{"formula": "kesterite-type copper zinc tin selenide", "xc": "PET-OMAD-S+D3(BJ) (machine-learned potential)", "lowest zone-center optical phonon frequency (negative if imaginary) [cm⁻¹]": 53.55}